First-principles data

CuAg7 [Fm-3m] | MACE-MPA-0 (machine-learned potential) | G_VRH: 27.86 GPa | modulus of elasticity (Hill average): 75.49 GPa | C11: 105.8 GPa | C12: 76.94 GPa | C44: 43.22 GPa | Hill-averaged Poisson ratio: 0.355